Computed values

r²SCAN run on AlN, Na dopant on an Al site, in the q = -2 charge state finished: separation between the sodium atom and each of its 3 nearest nitrogen atoms = 2.16 Å, spring constant along the Na–N axis for each of the 3 nearest N atoms = 5.3 eV/Å², Na–N distance (4th nearest N atom) = 2.22 Å, k_stretch(Na–N) for the 4th nearest N = 3.7 eV/Å²
GGA-PBEsol run on β-Si3N4 [P63/m], Na on Si's site, charge -3 (remark: its small supercell probably lowers the symmetry) finished: separation between the sodium atom and each of its 2 nearest nitrogen atoms = 2.05 Å, spring constant along the Na–N axis for each of the 2 nearest N atoms = 8.2 eV/Å², interatomic distance r(Na–N) to the 3rd closest N atom = 2.07 Å, Na–N stretching force constant for the 3rd nearest N atom = 7.6 eV/Å², Na–N distance (4th nearest N atom) = 2.09 Å, k_stretch(Na–N) for the 4th nearest N = 7.1 eV/Å²